DFT results

Sc₄Sb₃P (No. 221) was studied in LAK (remark: doubtful: it includes the strain energy of another functional's geometry), where its E_mix (ref. ScSb and ScP, both Fm3̄m) equals 104.0 meV per atom.